Computed values

compound; case; functional; remark; result
α-cristobalite SiO₂(101) with a single-silanol density of 4.9 × 10^14 cm⁻²; etch step (*O)3Si(OH) + HF(g) + H2O(g) → (*O)3SiF + H2O(g) + H2O(g) (HF replacing OH, with H2O as the proton's relay), surface unit cell of 1.63 nm²; HSE06-D3(BJ)//r2SCAN+rVV10; not checked against measurements; "total binding energy of the two co-adsorbed molecules before reaction (negative if bound) -1.37 eV; reaction energy from the separated reactants to the separated products -0.23 eV; overall reaction energy at the most favorable site found, separated reactants to separated products -0.32 eV; reaction energy from the separated reactants to the adsorbed products, before desorption -1.41 eV; co-desorption energy of the two gaseous products 1.19 eV"
a-Si₃N₄ with 4.3 NH₂/nm² and 4.3 NH/nm²; etch step (*N)2(*NH)SiF + HF(g) + H2O(g) → (*N)2SiF2 + *NH2 + H2O(g) (HF breaking the Si-N back bond (to *NH), with H2O as the proton's relay), 1.16 nm² slab cell, reaction at the Si with starting bonds of 1.61 Å to F and 1.70, 1.78 and 1.82 Å to N, of which the 1.70 Å one is cleaved; rev-vdW-DF2//r2SCAN+rVV10; "not checked against measurements; one patch of a glass that a learned potential made; one site of one small amorphous model; the surface is metastable, as it has a lower form"; total binding energy of the two coadsorbed reactants relative to the free molecules and surface (negative if bound) -1.60 eV